Computed values

| compound | symmetry | system | method | remark | result |
|---|---|---|---|---|---|
| titanium trialuminide | No. 139 | antimony substituting for titanium | PBEsol on r²SCAN geometries | not checked against measurements | Sb impurity formation energy, referenced to bulk Sb and bulk Ti 3.32 eV |
| amorphous phase of In-Ga-Zn-O with 3:2:1 cation stoichiometry | - | metal atom (of those within 4 Å) whose 1s level changes most at an O vacancy (charge +2) | LAK ΔSCF on r²SCAN geometries | not checked against measurements; a learned potential made the glass; some sites aren't minima in HSE06; some sites include a lasting rearrangement of the glass | 1σ of the In 3d CLS (N = 18 sites with In as that atom) 0.17 eV |
| h-boron nitride | No. 194 | magnesium substituting for boron, at the measured lattice, charge +1, spin 1, about C3v symmetry, nucleus: B with 3 N at 1.44 to 1.45 Å, 2.78 Å from the atom with the most spin, mean of 3 alike | DD-PBE0 on HSE06 geometries | - | isotropic hyperfine parameter a for ¹¹B -1.07 MHz; axial part b of the boron-11 hyperfine tensor (where A∥ = a + 2b) 0.40 MHz; CQ(¹¹B) 3.74 MHz; integrated spin magnetization in the atom's Voronoi volume 0.001 electrons |
| clean InP(110) | - | surface P atom (bonded to 2 In, and to O of the adsorbate; 1.3 Å above the adsorbate-free surface's top heavy atom) beside intact adsorbed O2, coverage 0.68 × 10¹⁴ cm⁻² | r²SCAN ΔSCF on r²SCAN+rVV10 geometries | its lab check passed, but had no case like this; a bond of the surface opens | P 2p3/2 core-level binding energy (CLBE, from the surface's pre-adsorption vacuum level, aligned to one measured peak) 134.35 eV; P 2p3/2 binding energy shift relative to the substrate peak 1.03 eV; initial-state contribution to the P 2p3/2 core-level shift relative to the substrate peak 0.64 eV; ΔBE_final(P 2p3/2) vs. substrate peak 0.39 eV |
| amorphous In-Ga oxide (In:Ga = 1:1) | - | Ga atom (bonded to 4 O; 3.76 Å from the defect) at interstitial H (charge +1; as a hydroxyl; nearest metals Ga at 2.4 Å, Ga at 2.4 Å, In at 2.8 Å, In at 2.9 Å and Ga at 3.0 Å) | r2SCAN | not checked against measurements; a learned potential made the glass; includes a lasting rearrangement of the glass; without the cell's charged background, about 0.2 eV higher per unit of positive charge; with the core hole its sign may differ | initial-state gallium 1s core-electron binding energy minus its mean value in the film without defects -0.08 eV; initial-state Ga 1s core-level shift (CLS) from the same atom's binding energy in the pristine structure 0.03 eV |
| alpha-quartz silicon(IV) oxide | No. 154 | complex formed by hafnium substituting for silicon and sulfur substituting for oxygen, q = +3, S = 1/2, approximately C1 symmetry | DD-PBE0 on HSE06 geometries | - | combined contribution of all hafnium atoms to the net spin magnetisation 0.00 electrons; combined contribution of all oxygen atoms to the net spin magnetisation 0.25 electrons; combined contribution of all sulfur atoms to the net spin magnetisation 0.75 electrons; combined contribution of all silicon atoms to the net spin magnetisation 0.00 electrons |
| amorphous Ga-Zn-O with Ga:Zn = 5:1 | - | O atom (of a hydroxyl; neighbours Ga at 1.85 Å (which has 4 O), Zn at 2.12 Å (4 O); H at 0.982 Å; 0.98 Å from the defect) at interstitial H (charge +1; as a hydroxyl; nearest metals Ga at 2.3 Å, Zn at 2.4 Å, Zn at 2.8 Å, Ga at 3.0 Å and Ga at 3.3 Å), broadening = 1 eV, energy calibrated to expt. ZnO peak | r²SCAN with half a core hole | not checked against measurements; a learned potential made the glass | O K-edge absorption cross section at the 1st of 2 peaks 1.13 Mb; peak absorption cross section at the oxygen K edge (2nd peak out of 2) 1.43 Mb |
| β-Si3N4 (0001) with surface densities of 6.0 nm⁻² for OH and 6.0 nm⁻² for NH | - | C atom (bonded to 2 H, C and Al; C-C 1.53 Å, C-Al 2.00 Å) of intact adsorbed AlEt3, coverage 0.67 × 10¹⁴ cm⁻² | r²SCAN ΔSCF on r²SCAN+rVV10 geometries | not checked against measurements; the surface is metastable, as it has a lower form | C 1s core-level shift vs. C bonded to 2 H, C and Al in gas-phase Al(C2H5)3 -0.74 eV; initial-state effect on the C 1s BE shift, referenced to C with 2 H, C and Al neighbours in gas-phase triethylaluminium 0.21 eV; final-state term of the C 1s CLS (total minus initial-state part) relative to C bonded to 2 H, C and Al in gaseous AlEt3 -0.95 eV |
| the reactant complex of the gas-phase protolysis Ga(C2H5)3 + CH3C(O)OH → Ga(CH3C(O)O)(C2H5)2 + C2H6 | - | singlet | ωB97X-D3(BJ) | - | hydrogen–carbon distance for the bond that the reaction forms 2.04 Å; H-C MBO (bond formed on reaction) 0.08 |
| antipolar orthorhombic (Pbca) Hf0.5Zr0.5O2 with C on 3.12% of the anion sites and compensating vacancies on 3.12% of the O sites | - | stress-free, one quasi-random Hf16Zr16C2O60 cell | HSE06 on r²SCAN+rVV10 geometries | not checked against measurements | calculated electronic band gap (counting any defect levels) 3.3 eV |
| an O vacancy with added H near the interface of SiO2 on relaxed Si0.25Ge0.75(001) | - | 0.0 Å into the amorphous SiO2 from interface 1 | TASK | one site in one model; a metastable level in HSE06; the same calculation in HSE06 missed its lab check | ε(+1/0) − E_VBM, Si0.25Ge0.75 0.37 eV |
| gallium mononitride | - | complex formed by beryllium substituting for gallium and phosphorus substituting for nitrogen, charge +1, atom: Be with 3 N at 1.68 to 1.73 Å and 1 P at 2.14 Å, part of the defect | PBEsol ΔSCF on r²SCAN geometries | such values missed their lab check, which had only other elements | Be 1s XPS chemical shift vs. Be on the Ga site (q = -1) 0.66 eV |
| zircon-type ZrSiO4 | - | complex formed by fluorine substituting for oxygen and phosphorus substituting for silicon, q = 0, point group Cs | PBEsol at r²SCAN's lattice | - | average distance between the defect P atom and 3 neighboring O atoms 1.595 Å; defect bond length d_F-Zr (shortest) 2.076 Å |
| Si0.5Ge0.5(100) dimer row with OH on Si and H on Ge in every dimer, alternating side to side | - | gain peak (mostly the Ge-H stretch of GeH bonded to Ge and two Si) in the infrared difference spectrum (after less before, reacting groups only, field normal to the surface, 20 cm-1 line width) of the step O-H* + MoO2Cl2 → O-MoO2Cl* + HCl, simulation cell of 1.2 nm² | r²SCAN+rVV10 | not checked against measurements; one random arrangement of the alloy; the product may have lower forms | IR intensity gained per cell (single-line equivalent at equal height) 25 km/mol |
| Zn-for-Ti substitution at the (113) twin interface in TiSi2 with the C54 structure | - | Ti replaced by the solute 2.0 Å from the plane of the boundary, one solute every 0.72 nm², axes a, b, c in order of increasing length | r2SCAN | not checked against measurements | solute binding energy relative to a substitutional site in bulk TiSi2, negative if bound -0.71 eV |
| (0001)-oriented α-Al2O3 with a hydroxylated surface (15.3 bridging OH sites/nm²) | - | band of the Ru-C stretch of CH bonded to two C and Ru (mixed with the skeletal bend at CH bonded to two C and Ru; the higher in wavenumber of 2 such; one mode per cell) at the reacting site after the step Ru(chd)(CO)3 → Ru(chd)(CO)2* + CO (chd = 1,3-cyclohexadiene), simulation cell of 1.4 nm² | r²SCAN+rVV10 | such values missed their lab check in r2SCAN+rVV10; the product may have lower forms; less sure, as it couples to atoms that were held | harmonic frequency 442 cm-1; harmonic frequency with H replaced by D 409 cm-1 |